1. 4H-SiC:N (P63mc, 0.781% of Si sites, [N] = 3.8×10²⁰ cm⁻³), uncharged dopants in a regular array, each on a quasi-cubic site next to 4 carbon atoms, r2SCAN lattice as before doping, mirror-only site symmetry, SOC ignored: r²SCAN (remark: not checked against measurements; another form is close in energy, and other methods may prefer it) host-core-aligned shift of the valence band maximum (VBM) with doping -0.008 eV, VBM spectral weight 85 %, fraction of the valence band edge state on nitrogen 0.5 %, minority-minus-majority spin splitting of the valence band maximum (VBM) -0.053 eV, change in CBM energy due to doping, with the host atom cores as reference 0.004 eV, unfolded spectral weight of the conduction band minimum 92 %
2. In₂O₃ in Ia-3, no. 206, cubic bixbyite under relaxed (011)[11-1] shear: r²SCAN d(In–O) of the most stretched bond at shear strain γ = 17.5% 2.440 Å, d(In–O) of the most stretched bond at shear strain γ = 21% 2.565 Å, d(In–O) of the most stretched bond at shear strain γ = 24.5% 2.789 Å, d(In–O) of the most stretched bond at shear strain γ = 28% 3.048 Å
3. the reaction Ir(Me-amd)(CO)2* → Ir(CO)2* + Me-amd* on Ir(111) precovered with 1.9 Me-amd per nm², 1.61 nm² cell, Me-amd: N,N'-dimethylacetamidinate: harmonic transition-state theory on rev-vdW-DF2 (remark: this method missed its lab check on clean surfaces' barriers; DFT didn't follow the whole path; may be too fast, as any rise to the separated fragments isn't counted) log10 k_fwd (s⁻¹) at 200 °C 10.5, log10 k_fwd (s⁻¹) at 300 °C 11.2, log10 k_fwd (s⁻¹) at 400 °C 11.6, log10 of the reactive sticking probability at 300 °C, assuming no blocking by the layer 0.0
4. binding of C₇H₃NO₄²⁻ to [Cu(H₂O)₄]⁺ in water to give [Cu(C₇H₃NO₄)(H₂O)]⁻ and 3 H₂O, ligand, in any protonation state: dipicolinate: DLPNO-CCSD(T)/CBS//B3LYP-D4 plus ωB97M-V/SMD solvation with no outer waters (remark: the same calculation in ωB97M-V/SMD missed its lab check; the method's mean absolute error on like measurements is 9.5 log units) decadic logarithm of the complexation constant at 25 °C 15.8
5. dehydrated amorphous SiO₂ surface exposing strained silicon atoms and bearing 1.4 free OH groups per square nanometer, N atom (bonded to 2 C and Zr; one of 2 alike) of intact adsorbed Zr(NMe2)4, areal coverage of 0.69 per square nanometer: PBEsol ΔSCF on r2SCAN+rVV10 geometries (remark: not checked against measurements; one small patch, and a learned potential made the glass; the surface is metastable, as it has a lower form) core-level shift (CLS) of N 1s relative to N with 2 C and one Zr as bonded neighbours in the isolated Zr(NMe2)4 molecule 1.48 eV
6. α-Al₂O₃ in R-3c, no. 167, Ca–vacancy complex (CaAl–VO), ground-state configuration in each charge state: r²SCAN (remark: not checked against measurements) lowest principal elastic dipole moment at charge +1 and EF = Ev (positive sign: defect expands the lattice) 9.7 eV, P2 (principal elastic dipole components ordered P1 ≤ P2 ≤ P3, positive = expansive), q = +1, EF = E_VBM 15.4 eV, highest principal component of the elastic dipole tensor, P_max (charge state +1, Fermi level at the valence band maximum, positive for expansion of the host) 20.2 eV
7. hydroxylated wurtzite ZnO(0001) surface with 5.6 OH per nm² in bridge sites, surface O atom (bonded to Zn, and to Sn of the adsorbate; 0.6 Å above the adsorbate-free surface's top heavy atom) beside the adsorbed product of the step O-H* + SnI4 → O-SnI3* + HI, areal coverage of 0.92 per square nanometer: HSE06 ΔSCF on r2SCAN+rVV10 geometries (remark: its lab check passed, but had no case like this; the slab has an unscreened polarization field; the slab's own field lowers the top's lines by roughly 0.2 eV against the substrate's; the product may have lower forms) O 1s binding energy (referenced to the vacuum level of the adsorbate-free surface, calibrated to one measured line) 532.68 eV, binding energy offset of the oxygen 1s photoemission peak from the substrate's own peak -0.44 eV
8. the gas-phase ion-pair formation e⁻ + BMe2(hfac) → BMe(hfac)⁺ + CH3⁻ + e⁻, hfac: hexafluoroacetylacetonato: B2GP-PLYP-D3(BJ)//ωB97X-D3(BJ) (remark: not checked against measurements) thermochemical threshold Eth(0 K) 9.25 eV
9. Y,F-codoped t-Hf₀.₅Zr₀.₅O₂ (P42/nmc) with 12.5% Y on the cation sublattice and 6.25% F on the anion sublattice, unstressed, disorder represented by a single Hf₁₄Zr₁₄Y₄O₆₀F₄ quasirandom cell: HSE (remark: the same calculation in r2SCAN+rVV10 missed its lab check; the tetragonal cell is distorted, and is tetragonal only on average; the cell is held, and may deform if free; linear only in small fields; functionals disagree widely) mean static dielectric constant at fixed strain 27.3, lowest principal low-frequency permittivity at constant strain, electronic plus ionic 19.7, intermediate principal component of the static permittivity tensor (clamped) 28.9, ε_max^S (static, largest principal value) 33.5
10. CaF₂ in Fm-3m, no. 225, missing Ca atom (VCa), μ_tot(q = +1) = 1 μB, μ_tot(q = 0) = 0 μB: DD-r2SCAN (remark: one vibration describes it poorly; from an extrapolated curve; such barriers missed their lab check, and real ones can be far lower) classical electron capture barrier at charge +1 from the configuration coordinate diagram 2.20 eV, classical thermal barrier for hole capture from the 1D configuration-coordinate model, starting charge state 0 0.06 eV
11. amorphous oxide of Ga and Zn in the atomic ratio 1:5, Zn atom (bonded to 5 O; 2.27 Å from the defect) at interstitial H (charge -1; as a hydroxyl; nearest metals Zn at 2.3 Å, Zn at 2.3 Å, Zn at 2.4 Å, Zn at 2.4 Å and Zn at 2.5 Å): r²SCAN (remark: such values missed their lab check; a learned potential made the glass; it may ionize in a larger cell; metals trap two of the electrons, and in HSE06 such forms are almost never as stable as charge +1; includes a lasting rearrangement of the glass) C_Q (e²qQ/h) of ⁶⁷Zn 16.6 MHz, η (EFG) 0.20
12. dissociation of adsorbed AlHCl₂ into AlCl₂* and H* on Al-terminated ZrAl₃(110) (D0₂₃ structure): harmonic transition-state theory on rev-vdW-DF2 (remark: this method missed its lab check on barriers) log10 k_fwd (s⁻¹) at 200 °C 10.7, log10 k_fwd (s⁻¹) at 300 °C 11.2, log10 k_fwd (s⁻¹) at 400 °C 11.6, base-10 logarithm of the per-site reverse rate constant in s⁻¹ at 300 °C and unit coverages 11.8, log10 of the probability of reaction per surface impingement from the gas at 300 °C 0.0
13. WSi2 in I4/mmm, F trapped at a vacancy of W, F next to 1 Si: r2SCAN+rVV10 on rescaled r2SCAN geometries (remark: not checked against measurements) Eb of interstitial F to the vacancy (no ZPE, Eb > 0 for attraction) 4.65 eV, vacancy trap binding energy for the fluorine interstitial (attraction positive, r2SCAN ZPVE included) 4.66 eV
14. amorphous In-Ga-Zn-O (In:Ga:Zn = 1:1:4), In atom (with a share of the trapped electrons; neighbours O at 2.07, 2.12, 2.30 and 2.40 Å; nearest metal In at 2.75 Å; 2.91 Å from the defect) at interstitial H (charge -1; as a hydroxyl; nearest metals Zn at 2.5 Å, In at 2.6 Å, Zn at 2.9 Å, In at 2.9 Å and Zn at 3.4 Å): r²SCAN (remark: a learned potential made the glass; metals trap two of the electrons, and in HSE06 such forms are almost never as stable as charge +1; includes a lasting rearrangement of the glass) Δns in the atomic sphere relative to the same atom without the defect 0.10
15. luzonite Ga₀.₇₅Al₀.₂₅As in P-43m, no. 215, N interstitial (Nᵢ), chemically ordered alloy: HSE (remark: a lower state may be missing; a charge may not be stable; this method missed its lab check) most positive stable charge 1 e
16. (Zn, W)-codoped w-GaN with Zn on 12.5% and W on 4.17% of cation sites, fully relaxed, one Ga₄₀Zn₆W₂N₄₈ SQS, uniform switching through the layered hexagonal (P6_3/mmc) structure: GGA-PBEsol (remark: not checked against measurements) barrier height for polarization switching 348.8 meV per formula unit, energy of the polarization-reversed state with respect to the starting state, for a fixed dopant arrangement 4.3 meV per formula unit, spontaneous polarization Ps (half the switched charge along c) 131.5 μC/cm2
17. uncoated Cu₂O(111) substrate, ordered monolayer of the carboxylic acid C12H25NO2 (R-COOH → RCOO* + H*, R = 11-aminoundecyl, H* on a surface anion), surface density 4.84 molecules per nm², 3 in each cell: rev-vdW-DF2 (remark: this kind of calculation missed its lab check; a non-stoichiometric surface may be more stable; not every molecule is bonded to the surface; protons moved, so the layer isn't quite the equation's product; includes a rearrangement of the surface) z_max(molecules) − z_max(uncoated surface), excluding H atoms 15.2 Å
18. amorphous In-Ga-Zn-O (In:Ga:Zn = 1:3:6), O atom (bonded to 1 In, 1 Ga and 1 Zn; 2.90 Å from the defect) at an O vacancy holding one H (charge -1; as H on metal; the missing O was bonded to 1 In, 1 Ga and 2 Zn; nearest metals Zn at 1.9 Å, Zn at 2.0 Å, Ga at 2.0 Å, In at 2.2 Å and Zn at 2.8 Å): LAK on r2SCAN geometries (remark: such values missed their lab check; a learned potential made the glass; it may ionize in a larger cell; metals trap two of the electrons, and in HSE06 such forms are almost never as stable as charge +1) ¹⁷O quadrupole coupling constant (C_Q) 4.76 MHz
19. amorphous In-Zn oxide (In:Zn = 1:5), Zn atom (bonded to 4 O; 3.37 Å from the defect) at interstitial H (charge -1; as H on metal; nearest metals Zn at 1.6 Å, Zn at 1.7 Å, Zn at 2.4 Å, Zn at 2.5 Å and In at 3.1 Å): r²SCAN (remark: not checked against measurements; a learned potential made the glass; usually not the lowest form at this charge; without the cell's charged background, about 0.2 eV higher per unit of positive charge; with the core hole its sign may differ) initial-state ΔBE(Zn 1s) vs. the Zn mean in the defect-free film -0.03 eV, Zn 1s binding energy shift in the initial-state approximation, relative to the same atom without the defect 0.08 eV
20. bilayer model 2 of a-SiO₂ on top of a-InGaZnO₄, O vacancy with added N (charge -1; 2.2 Å into the amorphous InGaZnO4 from the interface; nearest its centre are N at 0.0 Å, Ga at 1.9 Å and Zn at 2.0 Å) in a stack: PBEsol on HSE06 geometries (remark: atoms' shifts narrowly missed their lab check; one small model of the interface; includes a wider rearrangement of the stack) initial-state O 1s core-electron binding energy shift (ΔCEBE) induced by the defect on one atom lying 3.3 Å from its centre, the lower in value of 2 classes at that radius -0.41 eV, initial-state contribution to the defect-induced O 1s binding-energy shift ΔEB, averaged over 3 atoms 3.3 Å from the defect center (algebraically higher of 2 distinct shifts at that distance) -0.30 eV
21. gaseous MoO2Cl2(py), name: dichlorodioxo(pyridine)molybdenum: binary-encounter-Bethe (BEB) theory on G0W0 levels//ωB97X-D3(BJ) (remark: not checked against measurements) ionization rate constant Kiz for Maxwellian electrons at Te = 2 eV 5.1e-16 m³/s, ionization rate constant Kiz for Maxwellian electrons at Te = 3 eV 4.7e-15 m³/s, ionization rate constant Kiz for Maxwellian electrons at Te = 5 eV 3.3e-14 m³/s, ionization rate constant Kiz for Maxwellian electrons at Te = 10 eV 1.8e-13 m³/s
22. the aqueous conversion of [Y(C6H4O2)2(H2O)4]⁻ (square antiprismatic, singlet, ligand bound by 4 phenolic O) to [Y(C6H4O2)2(H2O)3]⁻ (pentagonal bipyramidal, singlet, ligand bound by 4 phenolic O), balanced by liquid water; ligand, in any protonation state: catecholate: PBE0-D3(BJ)/SMD//B3LYP-D4 with no outer waters (remark: not checked against measurements) standard Gibbs free energy change at 25 °C -12.4 kJ mol⁻¹
23. amorphous InGaZnO4 of low density (5.24 g/cm³), Ga atom (bonded to 4 O; 3.86 Å from the defect) at an O vacancy (charge 0; the missing O was bonded to 2 Ga and 1 Zn; nearest metals Ga at 1.3 Å, Ga at 1.5 Å, Zn at 3.1 Å, Ga at 3.9 Å and In at 3.9 Å): HSE06 on r2SCAN geometries (remark: such values missed their lab check; a learned potential made the glass) quadrupole interaction constant C_Q of the ⁷¹Ga nucleus -8.1 MHz
24. hexagonal La₂O₃, C atom occupying a La lattice site (CLa), μ_tot(q = +2) = 1 μB, μ_tot(q = +1) = 0 μB: HISS (remark: the same atoms are lower as another defect; such barriers missed their lab check, and real ones can be far lower) classical electron capture barrier at charge +2 from the configuration coordinate diagram 1.44 eV, nonradiative electron capture barrier in the Marcus approximation, charge state +2 before capture 2.27 eV
25. bare AlN(10-10), band of the antisymmetric Al-N stretch of N bonded to three Al and Si (mixed with the Si-C stretch of CH3 bonded to Al and Si; the lower in wavenumber of 2 such; one mode per cell) at the reacting site after the step SiMe3(NMe2) → SiMe3* + NMe2*, 0.9 nm² cell: GGA-PBEsol (remark: the product may have lower forms) average interatomic distance in the bonds that stretch 1.950 Å
26. gaseous Ru(CO)4, name: tetracarbonylruthenium: binary-encounter-Bethe (BEB) theory on G0W0 levels//ωB97X-D3(BJ) (remark: not checked against measurements) total EI cross section (70 eV) 17.9 Å², total EI cross section (100 eV) 18.1 Å², total EI cross section (200 eV) 15.2 Å², total EI cross section (500 eV) 9.42 Å², total EI cross section (1000 eV) 5.83 Å²
27. non-crystalline HfO₂ carrying 6.7 OH per nm² of surface, C atom (in C6H16HfN2; bonded to 3 H and C; one of 2 alike) of the adsorbed product of the step O-H* + O-Hf(NEtMe)3* → (O)2Hf(NEtMe)2* + HNEtMe (earlier: Hf(NEtMe)4 binds at O-H and loses NEtMe as HNEtMe), areal coverage of 0.84 per square nanometer: r2SCAN on r2SCAN+rVV10 geometries (remark: one small patch, and a learned potential made the glass; the product may have lower forms) ground-state Bader charge of C 0.14 e, Bader atomic charge q(C) in the core-hole final state, hole charge counted -1.10 e, change in adsorbate Bader electron population from the ground state to the core-hole state (overestimates electron transfer) 0.13
28. Mo/o-Hf₀.₅Zr₀.₅O₂/Mo stack in short circuit ((001)-oriented Pca2_1 film, (110)-oriented metal), 8 cation planes thick, ordered alloy, bcc Mo strained to fit the film, single domain, polarization counted from cubic fluorite, with Sn in place of all the outermost cations at its top interface: LDA on r2SCAN+rVV10 geometries (remark: not checked against measurements; an interface reacted; such voltages were far off in lab checks, mostly with the wrong sign) (φn^top − φn^bottom)/e at zero displacement field 0.58 V
29. HfZrO4 in Pc, Ga on Hf's site next to Sc on Hf's site, polar orthorhombic phase, Hf and Zr in alternate (001) planes, charge -1, spin 1/2, about C1 symmetry, nucleus: Sc with 7 O at 2.05 to 2.41 Å, part of the defect, 2.41 Å from the atom with the most spin: PBEsol on HSE06 geometries (remark: not checked against measurements; this charge is never the stable one; the sign means little, as η is near 1) nuclear quadrupole coupling constant of ⁴⁵Sc 14.4 MHz
30. fully H-terminated diamond (111), i.e. one H atop each top-layer C, ordered monolayer of the alkyne C10H18 (C-H* + R-C≡CH → C-CH=CHR*, R = octyl), surface density 3.65 molecules per nm², 1 in each cell: rev-vdW-DF2 (remark: not checked against measurements) average reaction energy per adsorbate (uncoated surface and gas as reference, negative = favourable) -1.83 eV, grafting energy per unit area from the vapour onto the ungrafted surface (negative = favourable) -6.7 eV/nm²
31. Nb₃Al in Pm-3n, no. 223, reconfigured defect derived from N substituting for Al: PBEsol + defect scattering theory (remark: not checked against measurements; the lattice has imaginary phonons in one or more functionals; may not be converged with the cell's size; a host atom left its site as it relaxed; probably only metastable against splitting into two defects) residual resistivity increase per at.% of defects, dilute limit 54.1 μΩ cm per at.%
32. sinoite (Si₂N₂O), P–P complex (PSi–PSi), C1 geometry, q = 0: HSE06 at r2SCAN's lattice length of the shortest P–N bond at the defect center 1.532 Å